| Compound | Space group | Method | Remark | Result |
|---|---|---|---|---|
| TiNb2Ge | Cmcm | DFT (r2SCAN) | - | V_zz at the Ti nucleus -4.15 ×10²¹ V/m²; asymmetry parameter of the electric field gradient at Ti 0.35; Ti NQCC (absolute value) 24.8 MHz; highest Ti NQR frequency 5.25 MHz; V_zz at the Ge nucleus -4.91 ×10²¹ V/m²; asymmetry parameter of the electric field gradient at Ge 0.84 |
| Hf2Ru5InB2 | P4/mbm | DFT (r2SCAN) | - | C_abs/V of a small sphere in water (400–700 nm) 8.9 μm²/μm³; C_abs/V of a small sphere in water (700–1350 nm) 6.2 μm²/μm³ |
| SrGa2As2O7 | R32 | DFT (r2SCAN) | - | average electron effective mass 1.70 m₀ |
| ZrPdGe | Pnma | DFT (r2SCAN) | - | D(E_F) 0.062 per eV per atom |
| PbP6N12H4 | Fmm2 | r²SCAN shifted to the HSE06 gap | - | refractive index along the a axis at 589 nm 2.02; real part of the refractive index for E ∥ b at 589 nm 2.04; index of refraction for c-polarized light (589 nm) 2.03 |
| AuSn4 | I41/a | DFT (r2SCAN) | - | N(E_F) with SOC 0.46 per eV per atom |
| Cs4Pr6OsI13 | C2/m | r²SCAN+rVV10 | - | mean net atomic charge of Cs from Bader analysis 0.84 e; mean net atomic charge of Pr from Bader analysis 1.55 e; mean net atomic charge of Os from Bader analysis -2.83 e; mean net atomic charge of I from Bader analysis -0.75 e |
| LaPdAu | Cmcm | DFT (r2SCAN) | - | Re(ε) at 633 nm 1.1; imaginary relative permittivity (2nk) at 633 nm 15 |
| Sr2CaUAs4 | P2/m | r²SCAN+rVV10 | - | Fermi-level DOS projected onto Sr 4d orbitals (per eV per Sr atom) 0.068; Fermi-level DOS projected onto Ca 3d orbitals (per eV per Ca atom) 0.047; Fermi-level DOS projected onto U 6d orbitals (per eV per U atom) 0.025; Fermi-level DOS projected onto U 5f orbitals (per eV per U atom) 0.96; Fermi-level DOS projected onto As 4s orbitals (per eV per As atom) 0.001; Fermi-level DOS projected onto As 4p orbitals (per eV per As atom) 0.19 |
| Ra3PbSe4 | Cmmm | r²SCAN+rVV10 shifted to the HSE06 gap | - | direct absorption onset at α = 1 μm⁻¹ 2.89 eV; theoretical absorption onset energy minus bandgap 0.09 eV; direct absorption onset at α = 10 μm⁻¹ 3.20 eV; direct optical absorption coefficient α at λ = 589 nm 0.00 per μm; ideal solar cell efficiency for a 0.5 μm thick absorber with direct absorption only 5.7 % |
| C8H12Cl2N6O4 | C2/c | r²SCAN+rVV10 | - | first-neighbor distance r(H–N) 1.01 Å; first-neighbor distance r(C–O) 1.25 Å; first-neighbor distance r(C–N) 1.33 Å; closest C–C contact distance 1.40 Å; first-neighbor distance r(C–Cl) 1.74 Å |
| NaTlUF6 | P-31c | r²SCAN+U | - | theoretical E_gap 2.16 eV |
| CsMgAsO4 | R-3 | DFT (r2SCAN) | - | volume 16.7 A^3/atom |
| Cs2KTl2Br7 | I4/mmm | r²SCAN+rVV10 | - | theoretical E_gap 0.00 eV |
| Ho3Ni6Si2 | Im-3m | DFT (r2SCAN) | - | free-carrier plasma frequency 1.36 eV; RMS Fermi velocity 2.20 ×10⁵ m/s; resistivity–mean free path product (ρλ) 63.9 ×10⁻¹⁶ Ω m² |
| LaMn10Si2 | C2 | DFT (r2SCAN) | metallic, and in good metals electrons carry most of the heat | K/G 1.15; P-wave velocity V_P 4.77 km s⁻¹; shear wave velocity 3.03 km s⁻¹; mean sound speed 3.33 km s⁻¹; characteristic Debye temperature Θ 401 K; minimum lattice thermal conductivity 0.98 W m-1 K-1 |